Calculated properties

Ag2MnGaSe4 [C2] by PBEsol+DMFT -> calculated energy gap 0.00 eV